B3LYP-D4/C-PCM with 12 explicit outer waters run on aqueous [Ge(H2SiO4)(OH)4]²⁻, trigonal bipyramidal, singlet, ligand bound by 1 O, protonated at O ×2; ligand, in any protonation state: silicate finished: average Ge–O(ligand) bond length = 1.891 Å, mean Ge–O(hydroxo) distance = 1.841 Å, number of hydrogen bonds accepted from the solute by outer-shell water molecules = 5, number of hydrogen bonds donated to the solute by outer-shell water molecules = 9
B3LYP-D4/C-PCM with 12 explicit outer waters run on [Ge(HO2)2(OH)2(H2O)] dissolved in water, trigonal bipyramidal, singlet, ligand bound by 2 O, protonated at O ×2; ligand, in any protonation state: peroxide finished: average Ge–O(ligand) bond length = 1.869 Å, mean Ge–O(hydroxo) distance = 1.782 Å, average Ge–O_w bond distance = 2.044 Å, number of hydrogen bonds accepted from the solute by outer-shell water molecules = 6, number of hydrogen bonds donated to the solute by outer-shell water molecules = 6